Q: What does GGA-PBEsol give for Sn5Mg2Se3Te4 [Imm2, #44]?
A: The density is 5.952 g/cm3, the mean NN distance is 2.953 Å, the lattice parameter a is 4.259 Å, the length of lattice vector b is 6.101 Å, the c lattice constant is 29.84 Å and the mean distance d_avg of the 6 nearest atoms from the Mg site is 2.931 Å.

Task: estimate the WC result for ordered GaP0.2As0.8 [Imm2, #44].
Answer: calculated lowest direct bandgap 0.727 eV
As measured, GaP0.2As0.8 (alloy, F-43m) has a band gap of 1.65 eV (300 K, direct, electroreflectance).

Task: estimate the PET-MAD-S 1.6 (machine-learned potential) result for Y4ZrN5 [I4/m, #87].
Answer: elastic stiffness constant C44 129.3 GPa, Poisson's ratio (Voigt–Reuss–Hill average) 0.180, longitudinal wave speed c_L in a polycrystal 7.450 km s⁻¹, transverse wave speed c_T in a polycrystalline solid 4.653 km s⁻¹ and Debye temperature derived from elastic moduli 630.9 K

Task: estimate the HSEsol result for Nb9AsO25 [P4/n, #85] (under uniaxial strain of +3% in the [110] direction).
Answer: calculated lowest direct bandgap 3.779 eV